Simulation summary

BAl4Sb5 (#82) by GGA-PBEsol (remark: without LO-TO splitting) => top zone-centre optical mode 517 cm⁻¹
chalcopyrite AgTlSe2 (#122) by MS-PBEl => theoretical bandgap energy 0.00 eV [experimental value: AgTlSe2 (phase not stated): band gap 0.72 eV]